Calculated properties

[r²SCAN] Si2C (C222_1) (remark: doubtful): mixing enthalpy (reference states: Si and C, both in space group P43212) = -64.69 meV per atom
[PET-MAD-S 1.6 (machine-learned potential)] SiC3 (C2): mixing enthalpy (reference states: Si and C, both in space group P43212) = 201.5 meV per atom